When a hydrogen–hydrogen defect pair (H_{i}–H_{i}) in BN (F-43m, No. 216) (energetically preferred configuration in each charge state) is calculated with hybrid DFT (HSE06) (remark: the pair may not be bound; not checked against measurements), the relaxation volume (charge +2, Fermi level at the valence band top) is 8.1 Å³, the relaxation volume (charge +2, Fermi level at the conduction band bottom) is 9.1 Å³, the slope of the formation energy with tensile biaxial strain in the (001) plane (charge +2, Fermi level at the valence band top, minimum over orientations) is -327 meV/%, the slope of the formation energy with tensile biaxial strain in the (001) plane (charge +2, Fermi level at the valence band top, maximum over orientations) is -299 meV/%, the slope of the formation energy with tensile strain under uniaxial stress along [110] (charge +2, Fermi level at the valence band top, minimum over orientations) is -233 meV/% and the slope of the formation energy with tensile strain under uniaxial stress along [110] (charge +2, Fermi level at the valence band top, maximum over orientations) is -69 meV/%.

When MoO2Cl2 adsorbed on a full inhibitor layer of 1,3-dimethylimidazol-2-ylidene (bound by IMe → C5H7N2* + ½ H2; 2.6 per nm²) on clean Mo(110) surface (supercell area 1.54 nm², p_gas = 10 Pa) is calculated with transition-state theory on r2SCAN+rVV10 (remark: not checked against measurements; the inhibitors move aside, over an unknown barrier; with estimated vibrations), the log10 of the equilibrium fractional coverage by the intact molecule, ignoring reactions (400 °C) is -1.4.

When the reaction Ti(N(CH3)2)2Cl2* + H* → Ti(N(CH3)2)2Cl* + HCl* on Al-terminated γ-TiAl(110) is calculated with optB88-vdW//rev-vdW-DF2 (remark: the same calculation in rev-vdW-DF2 missed its lab check), the activation barrier from the separately adsorbed reactants is 2.41 eV.

When the mean line of the regular N atoms inside the Al0.5Ga0.5N in a stack of fully strained Al0.5Ga0.5N epilayer on GaN(0001) is calculated with PBEsol on HSE06 geometries (remark: one small model of the interface; the alloy is an ordered stand-in), the standard deviation over atoms of the initial-state N 1s shift is 0.05 eV.